Computed values

At the r2SCAN + T-matrix level, Ta substituting for C ($\mathrm{Ta_{C}}$) in 4H-silicon carbide in P6$_{3}$mc, No. 186 (4H, Ta_C(k), q = +1, Ta atom relaxed off-site) (remark: not checked against measurements; the defect's scattering is probably a little low; a weak resonance can come from the cell's size) shows a resonant phonon-scattering frequency of 3.5 THz.